1. YSc₂InN₄ [I-4m2], -2% [110] uniaxial strain: PBEsol (remark: doubtful) ⟨ε∞⟩ 10.82, mean long-wavelength refractive index 3.290